The band of the antisymmetric Si-C stretch of CH3 bonded to Si (mixed with the motion of the slab's own bonds; rock of CH3 bonded to Si; 2 modes per cell) at the reacting site before the step O-SiMe3* + AlMe3 → O-AlMe2* + SiMe4 (earlier: SiMe3(NMe2) binds at O-H and loses NMe2 as HNMe2) on hydroxylated α-cristobalite SiO2(101) (single silanols, 4.9 OH/nm²) (1.6 nm² surface cell) was studied in r²SCAN+rVV10 (remark: such values missed their lab check in r2SCAN+rVV10; less sure, as it couples to atoms that were held), where its harmonic wavenumber of the lowest mode in the band equals 688 1/cm and its harmonic vibrational frequency of the band's highest mode equals 692 1/cm. Within r²SCAN+rVV10, the band of the antisymmetric C-H stretch of CH3 bonded to Al (4 modes per cell) at the reacting site after the step O-H* + AlMe3 → O-AlMe2* + CH4 on a-InGaZnO4 (6.9 OH/nm²) (1.2 nm² surface cell) (remark: such values missed their lab check in r2SCAN+rVV10; one small patch, and a learned potential made the glass; the product may have lower forms) is found to have a harmonic wavenumber of the lowest mode in the band of 3055 1/cm and a harmonic vibrational frequency of the band's highest mode of 3067 1/cm. The band of the bend of OH bonded to two Hf (the higher in wavenumber of 2 such; 3 modes per cell) at the reacting site before the step O-H* + TaCl5 → O-TaCl4* + HCl on hydroxylated monoclinic HfO2(-111), with 2.3 terminal OH and 2.3 bridging OH per nm² (1.3 nm² cell) was studied in r²SCAN+rVV10 (remark: such values missed their lab check in r2SCAN+rVV10), where its harmonic wavenumber of the lowest mode in the band equals 1080 1/cm and its harmonic vibrational frequency of the band's highest mode equals 1089 1/cm. Within r²SCAN+rVV10, the band of the antisymmetric C-H stretch of CH3 bonded to Si (6 modes per cell) at the reacting site after the step O-H* + SiMe3(NMe2) → O-SiMe3* + HNMe2 on hydroxylated α-Al2O3(1-102) slab bearing 4.1 terminal and 4.1 bridged OH per square nanometer of surface (1.2 nm² surface cell) (remark: such values missed their lab check in r2SCAN+rVV10; the product may have lower forms) is found to have a harmonic wavenumber of the lowest mode in the band of 3051 1/cm, a harmonic vibrational frequency of the band's highest mode of 3093 1/cm, a harmonic frequency ω seen with the IR field perpendicular to the surface plane of 3082 1/cm and an infrared absorption wavenumber (harmonic approx., in-plane field) of 3074 1/cm. Within r²SCAN+rVV10, the band of the C-C stretch of CH bonded to two C (the 2nd highest in wavenumber of 4 such; 2 modes per cell) at the reacting site after the step RuCp2 → Ru(C5H5)* + C5H5* on Al(111) with no preadsorbed species (1.1 nm² surface cell) (remark: such values missed their lab check in r2SCAN+rVV10; the product may have lower forms) is found to have a harmonic wavenumber of the lowest mode in the band of 1359 1/cm and a harmonic vibrational frequency of the band's highest mode of 1382 1/cm. The band of the bend of SiH bonded to Ge and two Si (2 modes per cell) at the reacting site after the step SiH3Cl(g) → SiH2Cl* + H* (at the two atoms of one dimer (bare Si and bare Ge)) on clean Si(001)-2×1 (2.4 nm² cell) was studied in r²SCAN+rVV10 (remark: the product may have lower forms), where its harmonic wavenumber of the lowest mode in the band equals 603 1/cm and its harmonic vibrational frequency of the band's highest mode equals 622 1/cm. The band of the rock of NH2 bonded to Si (5 modes per cell) at the reacting site before the step Mo(CO)6 → Mo(CO)5* + CO on β-Si3N4(0001) with 6.0 NH2 and 6.0 NH per nm² (1.5 nm² cell) was studied in r²SCAN+rVV10 (remark: such values missed their lab check in r2SCAN+rVV10), where its harmonic wavenumber of the lowest mode in the band equals 872 1/cm, its harmonic vibrational frequency of the band's highest mode equals 909 1/cm, its harmonic frequency ω seen with the IR field perpendicular to the surface plane equals 894 1/cm and its infrared absorption wavenumber (harmonic approx., in-plane field) equals 882 1/cm. The band of the antisymmetric deformation of CH3 bonded to Si (6 modes per cell) at the reacting site after the step SiMe3Cl → SiMe3* + Cl* on bare TiN(100) (1.2 nm² cell) was studied in r²SCAN+rVV10 (remark: such values missed their lab check in r2SCAN+rVV10; the product may have lower forms), where its harmonic wavenumber of the lowest mode in the band equals 1406 1/cm and its harmonic vibrational frequency of the band's highest mode equals 1467 1/cm.